Computed values

Q: What does r2SCAN+SOC give for the (100) facet of monoclinic Mo4W2TaTi2 (space group #12) (12.7 Å thick film)?
A: The density of states within about 0.2 eV of the Fermi level is 0.849 states/eV per atom.

Q: What does r2SCAN give for tetragonal Al6VTa (space group #123)?
A: The density of states within about 0.4 eV of the Fermi level is 0.193 states/eV per atom.

Task: estimate the HSE06 result for the P_S defect (site 3 of 3) in rhombohedral Zn5S3Te2 (space group #160) (1 out of 12) (remark: doubtful: it includes the strain energy of another functional's geometry).
Answer: substitution energy 1.87 eV

Q: What does LDA give for the (100) facet of orthorhombic BiSrLi (space group #62) (16.2 Å thick film)?
A: The ionization potential is 3.85 eV.